{"compound": "FeAsCl", "space_group": "Pmn2_1, orthorhombic", "method": "DFT (PBE)", "calculated largest energy gap near the Fermi level [eV]": 0.406, "calculated energy of the lowest unoccupied state relative to the highest occupied state [eV]": 0.406}
{"compound": "ScGa2Al3N6", "space_group": "Cm", "system": "neutral Ga vacancy (site 1 of 2), 36-atom cell", "method": "HSEsol", "calculated largest energy gap near the Fermi level [eV]": 2.285, "calculated energy of the lowest unoccupied state relative to the highest occupied state [eV]": 0.784, "net spin magnetic moment per cell [μB]": 3, "max. atomic spin moment ms [μB]": 0.539}